Simulation summary

Q: What does SOGGA give for alpha-PbO2-type SnO$_2$ ((100) biaxial strain, ε = -4.5%)?
A: The directional harmonic mean hole mass ⟨1/m$_h$*⟩⁻¹ is 1.199 mₑ, the 50th-percentile optical transition energy is 8.703 eV, the strain-induced change in total energy is 34.71 meV atom⁻¹ and the avg. in-plane stress (+ = tension) is -10.62 GPa.

Q: What does PBEsol give for ordered Rb$_{1.5}$Na$_{0.5}$AuBi (Pm) (remark: doubtful)?
A: The directional harmonic mean hole mass ⟨1/m$_h$*⟩⁻¹ is 1.212 mₑ.

Q: What does rVV10 give for C$_4$OS$_5$ (Pc) (at 2 GPa)?
A: The directional harmonic mean hole mass ⟨1/m$_h$*⟩⁻¹ is 1.675 mₑ.

Task: estimate the TASK result for B$_6$NP$_5$ (Pmm2) ((001) biaxial strain, ε = +3%).
Answer: directional harmonic mean hole mass ⟨1/m$_h$*⟩⁻¹ 0.262 mₑ and 50th-percentile optical transition energy 6.904 eV

Q: What does r²SCAN+D3(BJ) give for SiS2-type BeCl$_2$ (remark: doubtful)?
A: The directional harmonic mean hole mass ⟨1/m$_h$*⟩⁻¹ is 2.864 mₑ.

Q: What does PBEsol give for Cd2Mg6S5Te3 (P3m1) (-1% biaxial strain in the (0001) plane)?
A: The directional harmonic mean hole mass ⟨1/m$_h$*⟩⁻¹ is 0.320 mₑ, the strain-induced change in total energy is 1.470 meV atom⁻¹ and the avg. in-plane stress (+ = tension) is -0.831 GPa.

Task: estimate the PBEsol result for ordered Si$_{0.5}$Ge$_{0.5}$ (P$\bar{6}$m2).
Answer: directional harmonic mean hole mass ⟨1/m$_h$*⟩⁻¹ 0.174 mₑ

Task: estimate the r2SCAN result for ordered Mg$_{0.5}$Hg$_{0.5}$S (Cm).
Answer: directional harmonic mean hole mass ⟨1/m$_h$*⟩⁻¹ 0.482 mₑ